DFT results

Ag7AuTa4Nb4O24 (I4mm), (110) surface
functional: r2SCAN
γ_surf: 1.1 J/m^2

LiIr2Zn4 (I4/mmm)
functional: r2SCAN
K0: 143 GPa

CuCd2GaSe4 (#121)
functional: HSE06 with spin-orbit coupling
calculated energy band gap: 1.2 eV

NiAuIn (#74), (010) face, spin polarization neglected
functional: r2SCAN
work function φ: 4.2 eV

Ta11PtSi24 (#5), (001) face
functional: r2SCAN
γ_surf: 2.0 J/m^2

RbY3O5 (Pnma)
functional: HSE06
calculated energy band gap: 5.2 eV

LiYB (Cmcm), (010) surface
functional: r2SCAN
γ_surf: 0.6 J/m^2

Eu2Si (#62)
functional: r2SCAN
net magnetization: 4.7 μB per atom

ScNi2Ga (#225), (111) face, spin polarization neglected
functional: r2SCAN
γ_surf: 1.7 J/m^2

NiV9O15 (#2), (01-2) face
functional: r2SCAN
γ_surf: 1.4 J/m^2

GdI3 (gadolinium(III) iodide) (#12)
functional: r2SCAN+rVV10
K0: 11 GPa

PdGeS3 (#12), P-for-S substitution
functional: r2SCAN+rVV10, against HSE06's band edges
donor level below the CBM: 1.88 eV
energy of the defect's acceptor level (E_VBM = 0): 1.20 eV
depth of the defect's deepest level from the nearer band edge: 1.03 eV